Simulation summary

orthorhombic hafnium oxide HfO2 [#29], Ta_Hf–Y_Hf center by DFT (r2SCAN) (remark: some electrons of Ta_Hf–Y_Hf(-6) may be the host's own; Ta_Hf–Y_Hf(-6) may not be converged; some electrons of Ta_Hf(-5) may be the host's own; Ta_Hf(-5) may not be converged) → pair binding energy (Ta_Hf[5−] + Y_Hf[−] ⇌ (Ta_Hf–Y_Hf)[6−], positive if bound) -0.36 eV